First-principles data

DFT-LDA gives a (110)-oriented half-Heusler MgPdSb surface (15.5 Å thick layer) (remark: doubtful: it includes the strain energy of another functional's geometry) a surface energy of 1.06 J/m².
DFT (r2SCAN) predicts that a Pb substitutional on P (site 2 of 4) in RuSi4P4 (P1, No. 1) (site fraction 1/16) has a lattice constant a of 4.998 Å, a lattice constant b of 5.717 Å, a lattice constant c of 6.232 Å, a mean distance from the doped site to its 4 nearest neighbours of 2.612 Å and a change in volume per atom of 2.709 %.
hybrid DFT (HSE06) gives a neutral O vacancy (next to 1 Cr and 2 Pd) in a sheet of CrPd2O6 (27-atom cell) a computed widest gap near the Fermi level of 1.446 eV, a computed gap between filled and empty levels of 1.446 eV, a net spin moment of the cell of 6 μB and a largest spin moment on one atom of 1.895 μB.
DFT (r2SCAN) predicts that In substituting for Al (5-fold site) in YAg2Al2 (Cmme) (1 in 12) has a substitution energy of 0.26 eV.
DFT (r2SCAN) predicts that the neutral Ni vacancy (11-fold site) in ScNi6P4 (P-6m2, No. 187) (33-atom host supercell, chemical potentials taken from the elemental phases) has a formation energy of 1.09 eV.
MVS predicts that a (100)-oriented BaFe2Se4 surface (I4/m, No. 87) (7.7 Å thick layer) (remark: doubtful) has a work function of 5.76 eV.
DFT (PBEsol) gives the (101) surface of Nb2Si (I4/mcm) (7.8 Å film) a surface energy of 2.64 J/m².
DFT (r2SCAN) gives an O substitutional on P (site 3 of 5) in ordered Ta0.125Nb0.875P (Cmm2, No. 35) (12.5% O-doped) a density of states within about 0.4 eV of the Fermi level of 0.327 states/eV per atom.
PBEsol+SOC predicts that U3Fe2PtGa3 (P-6) has a net magnetic moment of 0.24 μB per atom.
DFT-LDA gives Ge substituting for Ag in chalcopyrite AgGaS2 (I-42d) (1 in 8) (remark: doubtful: it includes the strain energy of another functional's geometry) a substitution energy of 1.94 eV.
r2SCAN+SOC gives a Sr substitutional on Ba (site 2 of 2) in Ba3Cu4P4 (P-3m1, No. 164) (site fraction 1/9) a density of states within about 0.4 eV of the Fermi level of 0.402 states/eV per atom.
hybrid DFT (HSE06) predicts that a (111)-oriented fluorite cerium dioxide surface (6.2 Å thick layer) has a computed band gap of 3.56 eV. Experimentally, bulk CeO2 (Fm-3m) has a band gap of 3.19 eV.
DFT (PBEsol) predicts that CsSr2BiO5 (Immm) has a median energy of the optical transitions of 7.189 eV.
AM05 predicts that the neutral Rb vacancy in RbKBrI (P4/mmm, No. 123) (32-atom host supercell, chemical potentials taken from the elemental phases) (remark: doubtful: it includes the strain energy of another functional's geometry) has a formation energy of 4.70 eV.
DFT (PBEsol) gives V3Ru4Ni (I4/mmm, No. 139) a density of states within about 0.2 eV of the Fermi level of 1.009 states/eV per atom, a shear modulus (Hill average) of 109.8 GPa, a Young's modulus (Hill average) of 290.4 GPa, an elastic constant C11 of 455.1 GPa, an elastic constant C12 of 160.4 GPa and an elastic constant C13 of 213.8 GPa.
MS1 predicts that MoGeO4 (I41md) has a computed band gap of 0.00 eV.
r2SCAN+D3(BJ) gives the neutral Lu vacancy in YLuSc2O6 (R3, No. 146) (supercell of 40 atoms) a net spin moment of the cell of 3 μB and a largest spin moment on one atom of 0.646 μB.
HISS gives an Al substitutional on Si (next to 1 Ir, 4 Ni and 4 Pd) in IrPdNi2Si2 (P4mm, No. 99) (site fraction 1/8) a density of states within about 0.4 eV of the Fermi level of 0.282 states/eV per atom.
DFT (PBEsol) predicts that the (100) surface of Rb2HgGeSe4 (I-4) (11.6 Å film) has an electron affinity of 3.93 eV.
hybrid DFT (HSE06) predicts that a slab cut parallel to the (001) plane of Y5InTe4 (thickness t ≈ 9 Å (ordered-cell indices)) has a computed band gap of 0.00 eV.
DFT (r2SCAN) gives neutral antisite Ge on the Ca sublattice (8-fold site) in Ca4Ag3Ge (R-3m, No. 166) (supercell of 32 atoms) a density of states within about 0.4 eV of the Fermi level of 0.371 states/eV per atom.
hybrid DFT (HSE06) gives a (001)-oriented Pd3AuSn surface (C2/c, No. 15) (9.2 Å thick layer) a density of states within about 0.2 eV of the Fermi level of 0.360 states/eV per atom.
hybrid DFT (HSE06) gives a Ge substitutional on As in a sheet of MnAsS4 (site fraction 1/6) a density of states within about 0.4 eV of the Fermi level of 0.140 states/eV per atom, a spin polarisation near the Fermi level of 1.04 %, a net spin moment of the cell of 13.79 μB and a largest spin moment on one atom of 3.209 μB.
r2SCAN+D3(BJ) predicts that Ge substituting for Ta (13-fold site) in Ta2Se (P4/nmm) (25% Ge) has a lattice constant a of 3.410 Å, a lattice constant c of 9.709 Å, a mean distance from the doped site to its 13 nearest neighbours of 2.961 Å and a change in volume per atom of 0.693 %.